When BaLaNiO4 [I4mm] is calculated with optB88-vdW (remark: doubtful: it includes the strain energy of another functional's geometry), the ΔHf is -2.65 eV/atom.
We ran LDA on BAl4As4Sb [I-4m2] and found that its ΔHf is -0.18 eV/atom.
We ran r²SCAN+D3(BJ) on SbB3N4 [P-4m2, #115] and found that its ΔHf is -0.44 eV/atom.
When CaLaCoCu [Amm2, #38] is calculated with MACE-MPA-0 (machine-learned potential), the ΔHf is -0.06 eV/atom.